With optB86b-vdW, we obtain for Ta on the Ca site in SrCaRh2Ge2 in No. 99 (1 in 4) (remark: doubtful: it includes the strain energy of another functional's geometry) a substitution energy of 2.10 eV.

With DFT (r2SCAN), we obtain for Cu substituting for Ti in A15 Ti3Ir in Pm-3n (1 in 24) a substitution energy of 0.48 eV.